First-principles data

## Ga-I, r2SCAN-optimized geometry with lattice parameters a < c < b
r²SCAN + spin-orbit coupling results
resistivity–mean free path product for transport along a, constant-λ approximation: 10.3 ×10⁻¹⁶ Ω m²
resistivity–mean free path product for transport along b, constant-λ approximation: 61.7 ×10⁻¹⁶ Ω m²
(ρ₀λ)_c, constant mean free path: 24.9 ×10⁻¹⁶ Ω m²
resistivity scaling figure of merit ρλ (constant-λ approximation, from orientation-averaged σ): 19.5 ×10⁻¹⁶ Ω m²

## hexagonal Ni3Sn
RPBE results
remark: not checked against measurements
resistivity–mean free path product for transport along a, constant-λ approximation: 20.7 ×10⁻¹⁶ Ω m²
(ρ₀λ)_c, constant mean free path: 7.71 ×10⁻¹⁶ Ω m²
product of bulk resistivity and electron mean free path, averaged over current directions, with constant mean free path: 13.3 ×10⁻¹⁶ Ω m²

## tetragonal PdO, r2SCAN-relaxed structure
DFT-r2SCAN results
remark: it has a gap, or nearly one, in some functional, so may be no metal
resistivity–mean free path product for transport along a, constant-λ approximation: 59.3 ×10⁻¹⁶ Ω m²
(ρ₀λ)_c, constant mean free path: 87.7 ×10⁻¹⁶ Ω m²
resistivity scaling figure of merit ρλ (constant-λ approximation, from orientation-averaged σ): 66.5 ×10⁻¹⁶ Ω m²

## PdBi in P63/mmc, r2SCAN structure
r²SCAN + spin-orbit coupling results
resistivity–mean free path product for transport along a, constant-λ approximation: 11.6 ×10⁻¹⁶ Ω m²
(ρ₀λ)_c, constant mean free path: 14.3 ×10⁻¹⁶ Ω m²
resistivity scaling figure of merit ρλ (constant-λ approximation, from orientation-averaged σ): 12.4 ×10⁻¹⁶ Ω m²

## cubic Os3Sn7 in Im-3m, no. 229, r2SCAN-relaxed structure
LAK results
product of bulk resistivity and electron mean free path, ρ₀λ, for constant mean free path: 24.2 ×10⁻¹⁶ Ω m²

## orthorhombic Rb2Au3 in Immm, no. 71, r2SCAN-optimized geometry with lattice parameters a < b < c
DFT-PBEsol results
resistivity–mean free path product for transport along a, constant-λ approximation: 23.3 ×10⁻¹⁶ Ω m²
resistivity–mean free path product for transport along b, constant-λ approximation: 22.7 ×10⁻¹⁶ Ω m²
(ρ₀λ)_c, constant mean free path: 72.4 ×10⁻¹⁶ Ω m²
resistivity scaling figure of merit ρλ (constant-λ approximation, from orientation-averaged σ): 29.7 ×10⁻¹⁶ Ω m²

## orthorhombic LuIrSi in Pnma, no. 62, geometry optimized at the r²SCAN level, axis convention b < a < c
LAK results
resistivity–mean free path product for transport along a, constant-λ approximation: 49.3 ×10⁻¹⁶ Ω m²
resistivity–mean free path product for transport along b, constant-λ approximation: 26.4 ×10⁻¹⁶ Ω m²
(ρ₀λ)_c, constant mean free path: 31.4 ×10⁻¹⁶ Ω m²
resistivity scaling figure of merit ρλ (constant-λ approximation, from orientation-averaged σ): 33.3 ×10⁻¹⁶ Ω m²

## orthorhombic LaNiGa2 in Cmmm, no. 65, r2SCAN-optimized geometry with lattice parameters a < c < b
r²SCAN + spin-orbit coupling results
resistivity–mean free path product for transport along a, constant-λ approximation: 11.4 ×10⁻¹⁶ Ω m²
resistivity–mean free path product for transport along b, constant-λ approximation: 51.3 ×10⁻¹⁶ Ω m²
(ρ₀λ)_c, constant mean free path: 9.68 ×10⁻¹⁶ Ω m²
resistivity scaling figure of merit ρλ (constant-λ approximation, from orientation-averaged σ): 14.2 ×10⁻¹⁶ Ω m²